Computed values

| formula | symmetry | case | theory | remark | result |
|---|---|---|---|---|---|
| zircon-type ZrSiO4 | - | B(Si) | HSE06 | - | d_min(B–O), q = +2 1.33 Å; displacement of B from the lattice site in charge state +2 0.52 Å; d_min(B–O), q = +1 1.38 Å; displacement of B from the lattice site in charge state +1 0.38 Å; d_min(B–O), q = -1 1.49 Å; displacement of B from the lattice site in charge state -1 0.01 Å |
| alpha-NbO2 | I41/a | interstitial B | HSE06 | this charge state isn't settled | d_min(B–O), q = +7 1.50 Å; d_min(B–O), q = +5 1.47 Å; d_min(B–O), q = +3 1.47 Å; d_min(B–O), q = +2 1.47 Å |